| compound | space group | theory | theoretical band-gap energy [eV] |
|---|---|---|---|
| half-Heusler ZrIrAs | F-43m | HSE06 | 1.07 |
| BaSr(O2)2 | C2/m | HSE06 | 4.10 |